With r2SCAN ΔSCF on r2SCAN+rVV10 geometries, we obtain for a surface Cu atom (bonded to 9 Cu, and to C of the adsorbate; 0.1 Å above the adsorbate-free surface's top heavy atom; one of 3 alike) beside intact adsorbed CF on bare Cu(111) (coverage 1.14 per nm²) (remark: its lab check passed, but had no case like this) a BE(Cu 2p3/2) relative to the Fermi edge with single-line experimental calibration of 932.99 eV, a binding energy offset of the copper 2p3/2 photoemission peak from the substrate's own peak of 0.18 eV, an initial-state component of the Cu 2p3/2 binding energy shift with respect to the substrate line of 0.46 eV and a relaxation contribution to the Cu 2p3/2 chemical shift with respect to the substrate peak of -0.28 eV.